compound  symmetry  case  method  remark  energy of substitution [eV]
Ba2Ag4Zn3Ga  C222  Li substituting for Ag (site 1 of 3), 1 in 12  PBEsol  -  0.16
tetragonal Nb3B2  P4/mbm  Ga_Nb defect (12-fold site), 1 in 18  r²SCAN+SOC  doubtful: it includes the strain energy of another functional's geometry  0.76
rhombohedral BaNi4O8  R-3m  B_O defect (site 1 of 2), 1 in 16  PBEsol  doubtful: a label or description may not fit the structure that was computed  0.10
cubic Rh3Bi2S2  I2_13  Br_S defect, 1 in 8  HSE06  doubtful: the cells may differ in a second way, such as a distortion that only some of them made, so their differences needn't come from the stated change  0.39
monoclinic Sr6SeTe5  C2/m  I_Te defect (site 1 of 3), 1 in 15  WC  doubtful: it includes the strain energy of another functional's geometry  0.32
monoclinic Ca6Zn5Ga  C2/m  Mg_Zn defect (site 2 of 3), 1 in 15  PET-OMAD-S (machine-learned potential)  -  0.43
monoclinic Mg3ZnO4  C2/c  Li_Mg defect (site 2 of 2), 1 in 12  HSE06  doubtful: it includes the strain energy of another functional's geometry  4.01
AlB2-type plutonium diboride  -  N_B defect, 1 in 24  SevenNet-l3i5 (machine-learned potential)  not the ground state  -0.26
scheelite-type calcium molybdate  -  Cr_Mo defect, 1 in 4  HSE06  doubtful: it includes the strain energy of another functional's geometry  2.71
D022 tantalum trialuminide  -  Zn_Ta defect, 1 in 9  r2SCAN  -  2.50
triclinic W2MoS6  P1  Cl_S defect (site 5 of 6), 1 in 24  MACE-MPA-0 (machine-learned potential)  doubtful: it includes the strain energy of another functional's geometry  0.48
tetragonal La9ScSn2  P4/mmm  Al_Sn defect, 1 in 4  HSE06  doubtful: it includes the strain energy of another functional's geometry  1.19
tetragonal Ru2Al3  I4/mmm  Ti_Al defect (next to 6 Al and 8 Ru), 1 in 15  r2SCAN  doubtful: it includes the strain energy of another functional's geometry  -0.45
hexagonal YbHg2  P6/mmm  La_Yb defect, 1 in 12  r2SCAN  -  -0.16
rhombohedral InGa3N2As2  R3m  Si_N defect (next to 3 Ga and 1 In), 1 in 8  r2SCAN  doubtful  -0.05
K2SiAs2  Ibam  S substituting for As, 1 in 12  HSE06  -  0.21